Calculated properties

crystal	symmetry	case	method	K0 [GPa]
HgZn5Se2Te4	P3m1, no. 156	-	PET-MAD-S 1.6 (machine-learned potential)	49
Zr2PdNi3Al2	P3m1	-	EAM (force field)	115
TiCoPtZn	F-43m, no. 216	with the lattice vectors of TiCoNiZn	r²SCAN	321
CuCdGe2As4	I-4, no. 82	-	MACE-MPA-0 (machine-learned potential)	57
Sc2Ag2Cu2CdIn	P-4m2, no. 115	-	r²SCAN	99
Y3MnFeSb3O14	R-3m, no. 166	-	PET-OMat-S (machine-learned potential)	155
CaAgAs	I41md, no. 109	-	GGA-PBEsol	62
AsNi2GaO6	R3	on the lattice of SbNi2GaO6	MACE-MPA-0 (machine-learned potential)	103